Calculated properties

We ran hybrid DFT (HSE06) on MgHgS2 (P3m1) and found that its formation energy is -0.91 eV/atom.
We ran DFT (PBEsol) on NaAg3HfSe4 (#215) and found that its formation energy is -0.66 eV/atom.
We ran PET-OMat-S+D3(BJ) (machine-learned potential) on BaAl2Se4 (#97) and found that its formation energy is -1.28 eV/atom.
We ran DFT (r2SCAN) on Na2CoSnO4 (P2/m) and found that its formation energy is -1.71 eV/atom.
When YHBrI (#186) is calculated with r2SCAN+rVV10, the formation energy is -1.76 eV/atom.
When Cs2MoF5 (#123) is calculated with DFT (PBEsol) (remark: not the ground state), the formation energy is -2.55 eV/atom.
We ran DFT (LDA) on Zn2SnS4 (#121) and found that its formation energy is -0.71 eV/atom.
When Ag3BiSe4 (#12) is calculated with DFT (LDA) (remark: doubtful: it includes the strain energy of another functional's geometry), the formation energy is -0.09 eV/atom.